Simulation summary

Cd3HgZn2S6 [P3m1, trigonal], N dopant on a S site (N_{S}) (site 5 of 6), on 1 of 18 sublattice sites
functional: r²SCAN+rVV10
calculated widest gap near the Fermi level: 1.171 eV
calculated gap between filled and empty levels: 0.000 eV

Cd3ZnS3Se [Cm, monoclinic]
functional: DD-r²SCANH
calculated widest gap near the Fermi level: 2.454 eV
calculated gap between filled and empty levels: 2.454 eV